Computed values

orthorhombic Ti₅Sb [Cmmm, no. 65] / r2SCAN meta-GGA / cell length a 4.039 Å / cell parameter along the b axis 13.18 Å / unit-cell parameter c 3.988 Å / crystallographic density D_x 5.651 g/cm³ / nearest-neighbor distance averaged over all atoms 2.838 Å / minimum distance between any two atoms 2.838 Å
monoclinic HfH₂Se₂ [C2/m, no. 12], (010) facet, t_film = 11.4 Å / DFT-LDA (remark: doubtful: it includes the strain energy of another functional's geometry) / γ_surf 0.50 J m-2